DFT-r2SCAN predicts that PtSiS in P21/c has a LTC in the direction of easiest heat flow at 300 K from the phonon Boltzmann equation at the r2SCAN level of 33.10 W/m·K, a phonon mean free path at 50% cumulative lattice thermal conductivity at 300 K (BTE, r2SCAN) of 221.3 nm, an isotope-pure κ_ph at T = 300 K, averaged over directions (BTE, r2SCAN) of 28.69 W/m·K and a four-phonon scattering fraction for heat-carrying modes at 300 K from the Boltzmann transport equation with r2SCAN of 3 %. DFT-r2SCAN predicts that orthorhombic AuNa2Sb in Cmcm has a calculated band gap E_g of 0.53 eV. DFT-r2SCAN predicts that cubic La2O7Pb2 in Fd-3m has a DOS effective mass of electrons m_de of 0.35 m_e, a m*_e along the lightest axis of 0.36 m_e, an electron effective mass in the heaviest direction of 0.36 m_e, an energy of the next band above the CBM at the same k-point, relative to the CBM of 2.46 eV, a hole DOS mass of 4.74 m_e and a minimum eigenvalue of the hole effective-mass tensor of 2.12 m_e. DFT-HSE06 predicts that rhombohedral CN3Ta in R-3c has a total magnetic moment per atom of 0.00 μB/atom. DFT-r2SCAN gives phase III sodium sulfate an optical dielectric constant of 2.22, a minimum optical vibrational frequency of 28 1/cm, a highest optical phonon frequency for q → 0 including the nonanalytic term of 1224 1/cm and a vibrational frequency of sodium moving in phase with its own copies of 193 1/cm. r²SCAN+rVV10 gives yellow indium(III) iodide a calculated minimum direct band gap of 2.50 eV. DFT-r2SCAN gives Chevrel phase InMo6Se8 in R-3 a mean atomic volume of 21.7 Å³ per atom. DFT-r2SCAN predicts that tetragonal As4CuInSi2 in I-4 has a total magnetic moment per atom of 0.00 μB/atom.